With GGA-PBEsol, we obtain for a 2D slab of ZrSSe an ionization energy of 6.5 eV.

Calculations on NbZr2CGe2 in I-4m2 with GGA-PBEsol yield an average volume per atom of 22 A^3/atom.

Calculations on V2HfSi in Fm-3m (+2% uniaxial strain along [001]) with DFT-LDA (remark: doubtful) yield an electronic density of states near the Fermi level (within about 0.2 eV) of 0.978 states/eV per atom and a mean Fermi speed of 1.853 10⁵ m/s.

With GGA-PBE, we obtain for Al₂Ga₃InAs₆ in Cm an E_form of -0.4 eV/atom.

With HSE06@PBE, we obtain for YInAlGaO6 in R3 a calculated band-gap energy of 4.5 eV.

Calculations on rock-salt LiI (at a pressure of 3 GPa) with GW (G₀W₀@PBE) yield a calculated band-gap energy of 5.9 eV. As measured, LiI (Fm-3m) at ambient pressure has a band gap of 6.0 eV.

With GGA-PBEsol, we obtain for InOsBa₂O₆ in Fm-3m (remark: not the ground state) a ν_H of 0.282, a longitudinal wave velocity of the polycrystalline aggregate of 5.724 km/s, a v_t (polycrystal) of 3.154 km/s and a θ_D from elastic constants of 436.7 K.

Calculations on InYAl2N4 in P-42m with PET-OMAD-S (machine-learned potential) yield an average volume per atom of 13 A^3/atom.